First-principles data

According to r2SCAN+rVV10, Li3RaSb2 (C2/m, no. 12) has a calculated least direct gap of 0.74 eV and a calculated band gap with spin-orbit coupling of 0.19 eV.